Si–N bond-breaking reaction of Si(NH2)(OH)2-NHSiH3 (a cluster representing silicon nitride) with HF and H3PO4 in water, 3 additional explicit water molecules, 1 M preassociated etchant, associative pathway by B3LYP-D4/C-PCM (remark: this method missed its lab check; probably overstates the barrier, as another protonated group would leave first; ωB97M-V's Si-N barriers are far below those from measured etch rates) -> rise in G at 25 °C evaluated between the same two points as the ωB97M-V barrier 51.3 kJ mol⁻¹